DFT results

According to HSE06, Ca₈Rh [No. 225] has a shear modulus (Hill average) of 8.29 GPa, a Young's modulus (Hill average) of 21.59 GPa, an elastic constant C11 of 24.48 GPa, an elastic constant C12 of 15.02 GPa, an elastic constant C44 of 12.07 GPa and a Poisson's ratio (Hill average) of 0.302.
According to PET-MAD-S 1.6 (machine-learned potential), Ag₄Sn [No. 12] (remark: doubtful) has a shear modulus (Hill average) of 15.35 GPa, a Young's modulus (Hill average) of 43.14 GPa, a Poisson's ratio (Hill average) of 0.406, a longitudinal speed of sound in a polycrystal of 3.143 km/s, a transverse speed of sound in a polycrystal of 1.253 km/s and an elastic Debye temperature of 159.2 K.
According to SevenNet-0 (machine-learned potential), Ag2CuSiSe4 [I-42m] has a shear modulus (Hill average) of 10.83 GPa, a Young's modulus (Hill average) of 30.35 GPa, an elastic constant C11 of 56.33 GPa, an elastic constant C12 of 45.04 GPa, an elastic constant C13 of 48.32 GPa and an elastic constant C33 of 67.95 GPa.
According to MACE-MPA-0 (machine-learned potential), ordered Ti₂Zn₀.₅Cd₀.₅ [No. 59] has a shear modulus (Hill average) of 37.22 GPa, a Young's modulus (Hill average) of 99.58 GPa, a Poisson's ratio (Hill average) of 0.338, a longitudinal speed of sound in a polycrystal of 5.062 km/s, a transverse speed of sound in a polycrystal of 2.506 km/s and an elastic Debye temperature of 324.2 K.
According to r²SCAN, GdI₃O₉ [No. 14] has a shear modulus (Hill average) of 23.80 GPa, a Young's modulus (Hill average) of 55.63 GPa, a largest spin moment on one atom of 6.937 μB, a Poisson's ratio (Hill average) of 0.169, a longitudinal speed of sound in a polycrystal of 3.242 km/s and a transverse speed of sound in a polycrystal of 2.047 km/s.
According to MACE-MPA-0 (machine-learned potential), Co₂PtFe₈ [No. 12] has a shear modulus (Hill average) of 85.50 GPa, a Young's modulus (Hill average) of 225.4 GPa, a Poisson's ratio (Hill average) of 0.318, a longitudinal speed of sound in a polycrystal of 5.857 km/s, a transverse speed of sound in a polycrystal of 3.024 km/s and an elastic Debye temperature of 437.1 K.
According to rigid-ion Morse (force field), ordered Sr₀.₅Ca₀.₅Sn₂O₅ [No. 1] has a shear modulus (Hill average) of 58.05 GPa, a Young's modulus (Hill average) of 152.7 GPa, a Poisson's ratio (Hill average) of 0.315, a longitudinal speed of sound in a polycrystal of 6.041 km/s, a transverse speed of sound in a polycrystal of 3.140 km/s and an elastic Debye temperature of 440.0 K.
At the PET-OMAD-S (machine-learned potential) level, In₃Ga₄BAs₈ [No. 156] shows a shear modulus (Hill average) of 30.57 GPa, a Young's modulus (Hill average) of 78.83 GPa, an elastic constant C11 of 100.3 GPa, an elastic constant C12 of 45.76 GPa, an elastic constant C13 of 32.98 GPa and an elastic constant C33 of 140.0 GPa.
At the MACE-MPA-0 (machine-learned potential) level, ordered Mg₀.₅Cd₀.₅CO₃ [No. 148] (in the unit cell of MgFeC₂O₆) shows a shear modulus (Hill average) of 53.95 GPa, a Young's modulus (Hill average) of 144.2 GPa, an elastic constant C11 of 269.0 GPa, an elastic constant C12 of 120.9 GPa, an elastic constant C13 of 104.9 GPa and an elastic constant C33 of 167.9 GPa.
According to PET-OMAD-S (machine-learned potential), Ti2GaC [R3m] has a shear modulus (Hill average) of 93.41 GPa, a Young's modulus (Hill average) of 227.4 GPa, an elastic constant C11 of 272.5 GPa, an elastic constant C12 of 75.59 GPa, an elastic constant C13 of 67.82 GPa and an elastic constant C33 of 242.7 GPa.
According to BEEF-vdW, LaPdAs [No. 109] has a shear modulus (Hill average) of 30.40 GPa, a Young's modulus (Hill average) of 81.79 GPa, an elastic constant C11 of 129.6 GPa, an elastic constant C12 of 64.71 GPa, an elastic constant C13 of 62.80 GPa and an elastic constant C33 of 155.2 GPa.
According to MACE-MPA-0 (machine-learned potential), CsCrO₂ [No. 227] has a shear modulus (Hill average) of 9.98 GPa, a Young's modulus (Hill average) of 28.56 GPa, an elastic constant C11 of 72.20 GPa, an elastic constant C12 of 66.86 GPa, an elastic constant C44 of 22.08 GPa and a Poisson's ratio (Hill average) of 0.431.
At the PET-OMat-S (machine-learned potential) level, BeZn₄S₅ [No. 160] shows a shear modulus (Hill average) of 36.89 GPa, a Young's modulus (Hill average) of 94.81 GPa, an elastic constant C11 of 127.0 GPa, an elastic constant C12 of 48.34 GPa, an elastic constant C13 of 41.08 GPa and an elastic constant C33 of 146.9 GPa.
According to r²SCAN, RbKTiCl₆ [No. 82] (in the unit cell of RbKZrCl₆) has a shear modulus (Hill average) of 3.90 GPa, a Young's modulus (Hill average) of 9.97 GPa, an elastic constant C11 of 16.90 GPa, an elastic constant C12 of 3.15 GPa and an elastic constant C13 of 4.65 GPa.
At the PET-OMAD-S (machine-learned potential) level, PbCd₂SnSe₄ [No. 5] shows a shear modulus (Hill average) of 22.96 GPa, a Young's modulus (Hill average) of 60.74 GPa, a highest zone-centre vibration of the computed cell of 154.3 cm⁻¹, an energy relative to the Pmmm order of -24.87 meV/atom, a Poisson's ratio (Hill average) of 0.323 and a longitudinal speed of sound in a polycrystal of 3.473 km/s.
At the PET-OMAD-S (machine-learned potential) level, InGa₂Al₄P₇ [No. 44] shows a shear modulus (Hill average) of 40.49 GPa, a Young's modulus (Hill average) of 103.7 GPa, a Poisson's ratio (Hill average) of 0.280, a Vickers hardness (empirical estimate) of 6.113 GPa, a longitudinal speed of sound in a polycrystal of 6.369 km/s and a transverse speed of sound in a polycrystal of 3.520 km/s.